Simulation summary

AlN (wurtzite), Li content 2.08% and Si content 4.17% of cation sites, unstressed single-domain crystal, disorder represented by a single Al45Si2LiN48 quasirandom cell by HSE06 hybrid DFT (remark: not checked against measurements) -> piezoelectric coefficient e33 1.54 C/m2, piezoelectric coefficient e31 -0.60 C/m2, piezoelectric coefficient e15 -0.32 C/m2, e31,f -1.05 C/m2